Computed values

Formula	Theory	Ideal work of separation [J/m2]	Closest atomic contact across the interface [Å]	Interface dipole barrier [eV]
R-3c Al2O3(0001) on R-3 CaSnO3(0001)	r2SCAN+rVV10	1.99	1.84	1.98